AlN in R-3m, neutral N vacancy, under +0.8% of biaxial strain in the (111) plane, 32-atom cell, N-rich
functional: MACE-MPA-0 (machine-learned potential)
defect formation enthalpy ΔHf: 5.26 eV

Ti₅Si₃ in P6₃/mcm, hexagonal, neutral V_Ti center (8-fold site), supercell of 32 atoms, under silicon-rich conditions
functional: PET-OMat-S (machine-learned potential)
defect formation enthalpy ΔHf: 1.50 eV

SnSb₂Te₄ in R3̄m, rhombohedral, neutral V_Sn center, vs. pure elements, 28 atoms/cell
functional: rev-vdW-DF2
defect formation enthalpy ΔHf: 1.14 eV

rock salt TaC, neutral V_C center, supercell of 32 atoms, under tantalum-rich conditions
functional: SevenNet-0 (machine-learned potential)
defect formation enthalpy ΔHf: -0.52 eV